Computed values

Compound & Symmetry & Case & Method & Remark & Result \\
\hline
4H-SiC & P6$_{3}$mc & carbon-arsenic pair (C$_{i}$–As$_{Si}$), 4H, charge state 0, S = 1/2, hexagonal Si site, approximately Cs symmetry & r2SCAN on HSE06 geometries & - & sum of As atomic spin populations 0.01 electrons; sum of C atomic spin populations 0.84 electrons; sum of Si atomic spin populations 0.15 electrons \\
Si & - & fluorine-arsenic pair (F$_{i}$–As$_{Si}$), charge state +1, total spin 1/2, point group approx. Cs & PBEsol on HSE06 geometries & this charge is never the stable one; probably depends on the cell's size & sum of As atomic spin populations 0.04 electrons; sum of F atomic spin populations 0.02 electrons; sum of Si atomic spin populations 0.94 electrons \\
GaAs & - & vacancy-nitrogen pair (V$_{As}$–N$_{As}$), spin-1/2 center with charge 0 and roughly C1 symmetry & HSE06 hybrid DFT & this charge is never the stable one & sum of As atomic spin populations 0.29 electrons; sum of Ga atomic spin populations 0.63 electrons; sum of N atomic spin populations 0.08 electrons \\
α-quartz SiO$_{2}$ & P3$_{2}$21 & vacancy-arsenic pair (V$_{O}$–As$_{Si}$), spin-1/2 center with charge 0 and roughly C1 symmetry & HSE06 hybrid DFT & - & sum of As atomic spin populations 0.17 electrons; sum of O atomic spin populations 0.29 electrons; sum of Si atomic spin populations 0.54 electrons \\